Simulation summary

DFT (PBEsol) gives BaAl₂S₄ (I422) a lowest optical phonon frequency at Γ (imaginary shown as negative) of 44.80 cm^-1, a mean clamped-ion dielectric constant of 4.634, a n_avg (long-wavelength limit, mean over directions) of 2.153 and a signed birefringence (n_ε − n_ω) of 0.085.

HISS predicts that BaAg₂AuZn (I4mm) has a calculated band gap E_g of 0.00 eV.